Computed values

interstitial oxygen near the 4H-SiC(1-100)/SiO2 interface, 4H-SiC side of interface 2, 5.5 Å deep, C_1Si_1 in the 0 state, Si_4 in the -2 state by TASK (remark: one site in one model; a metastable level in HSE06; its depth differs with its charge; the same calculation in HSE06 missed its lab check) -> trap energy E_T − E_V for the -1/-2 transition, with E_V of 4H-SiC 0.94 eV
amorphous In-Zn oxide (In:Zn = 2:1), O atom (bonded to 3 In and 1 Zn at 1.92 to 2.64 Å), defect-free, quenched sample 3 by HSE06 on r2SCAN geometries (remark: such values missed their lab check; a learned potential made the glass) -> ¹⁷O quadrupole coupling constant (C_Q) 2.73 MHz
adsorbate-free α-Al2O3(1-102), etch step CH3F(g) → CH3 (on 1 O) + F (on 1 Al) (CH3F breaking its C-F bond), simulation cell of 1.22 nm² by transition-state theory on rev-vdW-DF2//r2SCAN+rVV10 (remark: not checked against measurements) -> common logarithm of the rate in s⁻¹ per empty site for crossing the barrier from the gas at 1 Torr and 250 °C -6.1, common logarithm of the rate in s⁻¹ per empty site for crossing the barrier from the gas at 1 Torr and 600 °C -2.8, log10 of the rate constant in s⁻¹ for reaction from the adsorbed state at 25 °C -13.0, log10 of the rate constant in s⁻¹ for reaction from the adsorbed state at 250 °C -2.1, log10 of the rate constant in s⁻¹ for reaction from the adsorbed state at 600 °C 3.7
Si, Ga–Co defect pair (Ga_Si–Co_i), charge 0, spin 1, about C3v symmetry, nucleus: Si with 4 Si at 2.35 to 2.36 Å, 4.52 Å from the atom with the most spin, mean of 3 alike by HSE06 hybrid DFT -> ∫(ρ↑ − ρ↓) dV over the atom's Voronoi cell 0.005 electrons, s-projected spin magnetization within the atom's PAW sphere 0.001 electrons, spin-up minus spin-down p occupation in the atom's PAW sphere 0.002 electrons